According to DFT (LDA), SiSn (R3m) (remark: doubtful) has a density of states within about 0.2 eV of the Fermi level of 0.098 states/eV per atom. At the DFT-PBEsol level, In2Cu3Ni3 (Pmm2) shows a density of states within about 0.2 eV of the Fermi level of 0.515 states/eV per atom.